First-principles data

SnY4S7 (P-3m1) by optPBE-vdW -> formation energy from the elements -1.94 eV per atom
Nb4GaTe8 (F-43m, #216) by r²SCAN -> formation energy from the elements -0.53 eV per atom
Sc3Cd2In (P4/mmm) by r²SCAN -> formation energy from the elements -0.41 eV per atom
RuNiSi (P4/nmm, #129) by r²SCAN -> formation energy from the elements -0.45 eV per atom
ordered In0.25Al0.75As0.5Sb0.5 (P3m1, #156) by WC (remark: doubtful: it includes the strain energy of another functional's geometry) -> formation energy from the elements -0.20 eV per atom
SrAl2P2 (P63/mmc, #194) by PBEsol -> formation energy from the elements -0.72 eV per atom
PbSn2HgSe4 (Imma, #74), Imma atomic arrangement with 46% mixed pairs by TM (remark: doubtful: it includes the strain energy of another functional's geometry) -> formation energy from the elements -0.37 eV per atom
SrPdTe (I41md, #109) by MS2 -> formation energy from the elements -1.15 eV per atom